First-principles data

Formula & System & Method & Remark & Result \\
\hline
aqueous cleavage of the Si-Ge bond of Si(OH)-Ge at a corner of a ten-atom cage cut from silicon and capped with H, as on a (111) face, with Si elsewhere (a cluster model of SiGe) by water & 3 additional explicit water molecules, pure water, direct pathway without an adduct & r2SCAN-D4/SMD//B3LYP-D4 & this method missed its lab check; the change with temperature is unreliable; ωB97M-V's barriers for Ge and SiGe are far above those from measured etch rates & per-bond log10 TST rate (rate in s⁻¹) in water alone at T = 80 °C 1.1; per-bond log10 TST rate (rate in s⁻¹) in water alone at T = 160 °C 1.7 \\
aqueous hydrolysis of the silicon model compound SiH(SiH$_3$)$_2$-SiH$_3$ at the Si-Si bond & direct path (no adduct), 1 extra explicit water, pure water & PBE0-D3(BJ)/SMD//B3LYP-D4 & this method missed its lab check; the change with temperature is unreliable; a structure keeps a stray imaginary mode & per-bond log10 TST rate (rate in s⁻¹) in water alone at T = 80 °C -12.0; per-bond log10 TST rate (rate in s⁻¹) in water alone at T = 160 °C -8.6 \\
F⁻-induced Sn–O bond scission in the SnO$_2$ model cluster SnF$_3$-OSn(OH)$_3$ in water & 3 additional explicit water molecules, 1 M etchant, pathway in which the metal first binds the incoming group & r2SCAN-D4/SMD//B3LYP-D4 & this method missed its lab check; the change with temperature is unreliable; rough, as its top isn't a saddle; the metal has fewer neighbors than in many solids, so may react far more easily than its film; the metal may hold too few waters; ωB97M-V's barriers on metals are below measured ones; forms with a further bridge, which can be much lower, were left out & common logarithm of the transition-state theory (TST) rate per bond per second in 1 molar etchant at 80 °C 0.8 \\
Ge-H scission in the SiGe cluster model GeH$_2$(SiH$_3$)-H by HF in the presence of H$_3$O⁺ in water & direct reaction with 1 M pre-associated etchant without forming an adduct, 3 extra explicit solvent waters & LC-ωPBE-D3(BJ)/SMD//B3LYP-D4 & this method missed its lab check; the change with temperature is unreliable; ωB97M-V's barriers for Ge and SiGe are far above those from measured etch rates & log10 k (Eyring, per bond, k in s⁻¹, 80 °C, 1 M preassociated etchant) -8.9 \\